DFT results

SCAN gives neutral antisite lead on the selenium sublattice (PbSe) (site 3 of 3) in ordered PbS0.2Se0.6Te0.2 (space group Cm) (30-atom supercell) a cell spin magnetic moment of 2 μ_B and a max. atomic spin moment ms of 0.322 μ_B.
DFT-PBEsol predicts that a nitrogen-for-oxygen substitution (NO) (site 4 of 5) in ordered Y2Hf0.5Zr0.5O5 (space group P-1) (sublattice concentration 1/20) has a cell spin magnetic moment of 1 μ_B and a max. atomic spin moment ms of 0.657 μ_B.
DFT (r2SCAN) predicts that a tellurium-for-bromine substitution (TeBr) (site 1 of 2) in SbBrCl3 (space group P1) (sublattice concentration 1/6) has a cell spin magnetic moment of 1 μ_B and a max. atomic spin moment ms of 0.378 μ_B.
DFT-PBEsol gives a neutral bromine vacancy (VBr) in Ba2F2BrI (space group P4mm) (24-atom supercell) a cell spin magnetic moment of 1 μ_B and a max. atomic spin moment ms of 0.021 μ_B.
DFT (r2SCAN) gives a niobium-for-silicon substitution (NbSi) in sinoite (Si2N2O) (sublattice concentration 1/16) a cell spin magnetic moment of 1 μ_B.
rVV10 predicts that an iridium-for-tin substitution (IrSn) (6-fold site) in Sn3O4 (space group P21/c) (sublattice concentration 1/12) has a cell spin magnetic moment of 1 μ_B and a max. atomic spin moment ms of 0.525 μ_B.
DFT-PBEsol predicts that a nickel-for-gallium substitution (NiGa) (site 2 of 2) in monoclinic Ga2Se3 (sublattice concentration 1/12) (remark: doubtful: the moment doesn't fit the electron count, so bands are partly filled on this k-mesh) has a cell spin magnetic moment of 2.777 μ_B and a max. atomic spin moment ms of 1.148 μ_B.
EV93 gives an iron-for-silicon substitution (FeSi) (site 1 of 3) in orthorhombic BaSi2 (space group Pnma) (sublattice concentration 1/32) a cell spin magnetic moment of 4.002 μ_B and a max. atomic spin moment ms of 2.903 μ_B.
DFT-PBEsol predicts that Pd substituting for Si in orthorhombic MgSiN2 (space group Pna21) (1 in 8) has a cell spin magnetic moment of 1.999 μ_B and a max. atomic spin moment ms of 0.764 μ_B.
r2SCAN+rVV10 gives a neutral tellurium vacancy (VTe) (7-fold site) in K6MnTe4 (space group P63mc) (44-atom supercell) a cell spin magnetic moment of 20 μ_B and a max. atomic spin moment ms of 4.731 μ_B.
DFT (LDA) predicts that a tungsten-for-mercury substitution (WHg) in stannite Cu2HgSiTe4 (sublattice concentration 1/4) (remark: doubtful: the moment doesn't fit the electron count, so bands are partly filled on this k-mesh) has a cell spin magnetic moment of 1.616 μ_B and a max. atomic spin moment ms of 0.788 μ_B.
DFT (LDA) predicts that Cr substituting for Fe in MnFe2Al (space group I4/mmm) (1 in 16) (remark: doubtful: the moment doesn't fit the electron count, so bands are partly filled on this k-mesh) has a cell spin magnetic moment of 1.768 μ_B and a max. atomic spin moment ms of 1.990 μ_B.
DFT-PBEsol predicts that Ca2Ni2OF11 (space group P1) (intermediate pair) has a cell spin magnetic moment of 2 μ_B, a max. atomic spin moment ms of 0.759 μ_B and a pair interaction energy (negative = attractive) of -2.552 eV.
WC gives a neutral indium vacancy (VIn) in ordered Sc0.25In0.25Al0.5N (space group Pmm2) (32-atom supercell) (remark: doubtful) a cell spin magnetic moment of 0.276 μ_B and a max. atomic spin moment ms of 0.018 μ_B.
DFT (r2SCAN) gives an oxygen-for-chlorine substitution (OCl) (next to 1 Mn) in Rb2MnCl4 (space group I4/mmm) (sublattice concentration 1/16) a cell spin magnetic moment of 1 μ_B and a max. atomic spin moment ms of 4.504 μ_B.
r2SCAN+rVV10 gives an aluminum-for-silicon substitution (AlSi) in langasite-type Ba3Ga3Si2NbO14 (sublattice concentration 1/4) a cell spin magnetic moment of 1 μ_B and a max. atomic spin moment ms of 0.358 μ_B.
DFT-PBEsol gives a magnesium-for-manganese substitution (MgMn) in Cs2MnF5 (space group P4/mmm) (sublattice concentration 1/4) (remark: not the ground state) a cell spin magnetic moment of 11 μ_B and a max. atomic spin moment ms of 3.156 μ_B.
r2SCAN+D3(BJ) predicts that a sulfur-for-fluorine substitution (SF) (next to 1 As) in CuAsF5 (space group C2/c) (sublattice concentration 1/20) (remark: not the ground state; doubtful) has a cell spin magnetic moment of 5 μ_B.
DFT (r2SCAN) predicts that a neutral nitrogen self-interstitial (N_i) in AlB3N4 (space group P-43m) (32-atom supercell) has a cell spin magnetic moment of 1 μ_B and a max. atomic spin moment ms of 0.361 μ_B.
PBEsol+D3(BJ) predicts that Au substituting for Hg (site 2 of 2) in CuHg2AlS4 (space group I-4) (1 in 10) (remark: doubtful) has a cell spin magnetic moment of 0.003 μ_B and a max. atomic spin moment ms of 0.001 μ_B.
TASK predicts that a neutral arsenic vacancy (VAs) in SrBeAsH (space group P3m1) (36-atom supercell) has a cell spin magnetic moment of 1 μ_B and a max. atomic spin moment ms of 0.035 μ_B.
r2SCAN+rVV10 gives a bismuth-for-selenium substitution (BiSe) in CdZn2SSe2 (space group I-4m2) (sublattice concentration 1/10) a cell spin magnetic moment of 1 μ_B and a max. atomic spin moment ms of 0.234 μ_B.
r2SCAN+D3(BJ)-ATM gives a tellurium-for-scandium substitution (TeSc) in wolframite-type ScTaO4 (sublattice concentration 1/8) a cell spin magnetic moment of 1 μ_B and a max. atomic spin moment ms of 0.252 μ_B.
DFT-PBEsol gives a neutral iron self-interstitial (Fe_i) in Tl2CrFeF6 (space group I4/mmm) (30-atom supercell) a cell spin magnetic moment of 26 μ_B and a max. atomic spin moment ms of 3.283 μ_B.
MGGAC predicts that a neutral barium self-interstitial (Ba_i) in BaTl2Cr2O8 (space group R-3m) (26-atom supercell) has a cell spin magnetic moment of 1.999 μ_B and a max. atomic spin moment ms of 0.963 μ_B.
AK13 gives a vanadium-for-cadmium substitution in wurtzite-stannite Cu2CdSiS4 (sublattice concentration 1/4) a cell spin magnetic moment of 2.999 μ_B and a max. atomic spin moment ms of 2.708 μ_B.
DFT (r2SCAN) gives a cadmium-for-copper substitution (CdCu) in 3R β-CuCNS (6.25% Cd-doped) a cell spin magnetic moment of 1 μ_B and a max. atomic spin moment ms of 0.185 μ_B.
DFT-PBEsol gives a gadolinium-for-tungsten substitution (GdW) in scheelite-type BaWO4 (sublattice concentration 1/4) a cell spin magnetic moment of 4 μ_B and a max. atomic spin moment ms of 6.589 μ_B.
HSE06+D3(BJ) predicts that Gd substituting for In (site 1 of 2) in In3Te4 (space group R-3m) (1 in 12) has a cell spin magnetic moment of 7.142 μ_B and a max. atomic spin moment ms of 7.091 μ_B.
r2SCAN+D3(BJ)-ATM predicts that a neutral oxygen vacancy (Vac_O) (next to 2 Ta and 1 V) in VTaO4 (space group I41md) (36-atom supercell) has a cell spin magnetic moment of 14 μ_B and a max. atomic spin moment ms of 1.841 μ_B.
MS-PBEl gives a neutral radium vacancy (VRa) in Li2RaGeSe4 (space group I-42m) (32-atom supercell) (remark: doubtful) a cell spin magnetic moment of 1.926 μ_B.
DFT-PBEsol predicts that a germanium-for-vanadium substitution (Ge_V) (5-fold site) in LiV3O8 (space group P21/m) (sublattice concentration 1/12) has a cell spin magnetic moment of 1 μ_B and a max. atomic spin moment ms of 0.401 μ_B.